Simulation summary

Crystal & Symmetry & Theory & EPC constant λ calculated with r2SCAN \\
\hline
TcMoSc₅C₇ & Amm2, no. 38 & linear response in r²SCAN & 0.25 \\
In₃S₄ & P3m1, no. 156 & linear response in r²SCAN & 0.42 \\
D022 Pt₃Ta & - & linear response in r²SCAN & 0.22 \\
Ni3H2Se & I4/mmm & linear response in r²SCAN & 0.41 \\